Calculated properties

With r²SCAN+rVV10, we obtain for tetragonal Cu2FeI4 [I-42m, #121] a ΔEf of -0.23 eV per atom.
Calculations on rhombohedral Y2CH [R-3m, #166] with r2SCAN yield a ΔEf of -0.55 eV per atom.
With r²SCAN+rVV10, we obtain for Ni3Be2Si [P-3m1] a ΔEf of -0.50 eV per atom.
With r2SCAN, we obtain for hexagonal In3Zr5 [P6_3/mcm, #193] a ΔEf of -0.34 eV per atom.